At the r2SCAN meta-GGA level, a freestanding 1.2-nm-diameter nanowire oriented along the [10-10] direction of MoP (molybdenum phosphide) (No. 187) (44 atoms per repeat, as Mo22P22, 300 K, current along the wire) (remark: not checked against measurements; magnetic here, unlike the bulk, perhaps spuriously; functionals differ widely on its moments; the k-mesh may miscount a channel) shows a ballistic conductance of 3.01 G₀, a ballistic conductance per cross-sectional area of 0.206 ×10¹⁵ S/m², a ratio to the bulk's ballistic conductance per area of 0.347, a ratio to the bulk's conductivity (at the same constant relaxation time) of 0.0802 and a share of the ballistic conductance in the majority spin channel of 60 %.
At the r2SCAN meta-GGA level, a freestanding 1.65-nm-diameter nanowire oriented along the [100] direction of WSi2 (tungsten disilicide) (No. 139) (51 atoms per repeat, as W17Si34, 300 K, current along the wire) (remark: not checked against measurements; magnetic here, unlike the bulk, perhaps spuriously; functionals differ widely on its moments; the k-mesh may miscount a channel) shows a ballistic conductance of 8.48 G₀, a ballistic conductance per cross-sectional area of 0.308 ×10¹⁵ S/m², a ratio to the bulk's ballistic conductance per area of 2.39, a ratio to the bulk's conductivity (at the same constant relaxation time) of 0.837 and a share of the ballistic conductance in the majority spin channel of 44 %.
According to r2SCAN meta-GGA, a freestanding 0.63-nm-diameter nanowire oriented along the [110] direction of NiSi2 (nickel disilicide) (No. 225) (9 atoms per repeat, as Ni3Si6, 300 K, current along the wire) (remark: not checked against measurements) has a ballistic conductance of 4.83 G₀, a ballistic conductance per cross-sectional area of 1.22 ×10¹⁵ S/m², a ratio to the bulk's ballistic conductance per area of 2.21 and a ratio to the bulk's conductivity (at the same constant relaxation time) of 2.80.
According to PBEsol on rescaled r2SCAN geometries, a freestanding 0.65-nm-diameter nanowire oriented along the [2-1-10] direction of VSi2 (vanadium disilicide) (No. 180) (12 atoms per repeat, as V4Si8, 300 K, current along the wire) (remark: not checked against measurements; partly reconstructed from the ideal cut; functionals differ widely on its moments) has a ballistic conductance (Fermi level shifted by -0.2 eV) of 1.89 G₀, a ballistic conductance (Fermi level shifted by -0.1 eV) of 2.41 G₀, a ballistic conductance (Fermi level shifted by +0.1 eV) of 1.99 G₀ and a ballistic conductance (Fermi level shifted by +0.2 eV) of 2.54 G₀.
According to r2SCAN meta-GGA, a freestanding 1.01-nm-diameter nanowire oriented along the [100] direction of W (tungsten) (No. 229) (16 atoms per repeat, 300 K, current along the wire) (remark: not checked against measurements) has a ballistic conductance of 13.6 G₀, a ballistic conductance per cross-sectional area of 1.31 ×10¹⁵ S/m², a ratio to the bulk's ballistic conductance per area of 1.50 and a ratio to the bulk's conductivity (at the same constant relaxation time) of 1.00.
According to r2SCAN meta-GGA, a freestanding 0.57-nm-diameter nanowire oriented along the [110] direction of AlIr (No. 221) (8 atoms per repeat, as Al4Ir4, 300 K, current along the wire) (remark: not checked against measurements) has a ballistic conductance (Fermi level shifted by -0.2 eV) of 2.12 G₀, a ballistic conductance (Fermi level shifted by -0.1 eV) of 0.691 G₀, a ballistic conductance (Fermi level shifted by +0.1 eV) of 1.03 G₀ and a ballistic conductance (Fermi level shifted by +0.2 eV) of 3.46 G₀.
According to PBEsol + non-self-consistent spin-orbit coupling on rescaled r2SCAN geometries, a freestanding 1.01-nm-diameter nanowire oriented along the [100] direction of Mo (molybdenum) (No. 229) (16 atoms per repeat, 300 K, current along the wire) (remark: not checked against measurements) has a ballistic conductance of 13.5 G₀, a ballistic conductance per cross-sectional area of 1.34 ×10¹⁵ S/m², a ratio to the bulk's ballistic conductance per area of 1.03 and a ratio to the bulk's conductivity (at the same constant relaxation time) of 0.630.
At the r2SCAN meta-GGA level, a freestanding 1.28-nm-diameter nanowire oriented along the [110] direction of Al (aluminum) (No. 225) (23 atoms per repeat, 300 K, current along the wire) (remark: not checked against measurements) shows a ballistic conductance of 23.1 G₀, a ballistic conductance per cross-sectional area of 1.38 ×10¹⁵ S/m², a ratio to the bulk's ballistic conductance per area of 1.01 and a ratio to the bulk's conductivity (at the same constant relaxation time) of 0.776.